Calculations on PtTmAs in P6_3/mmc, no. 194 with DFT (r2SCAN) yield a number of 4p electrons per arsenic atom in filled states of 3.8 and a mean energy of the filled arsenic 4p states measured from the Fermi level of -4.07 eV.

With DFT (r2SCAN), we obtain for SrGaTeO5 in C2/c a mean Bader effective charge QB of Sr of 1.67 e, a mean Bader effective charge QB of Ga of 1.91 e, a mean Bader effective charge QB of Te of 2.90 e and a mean Bader effective charge QB of O of -1.30 e.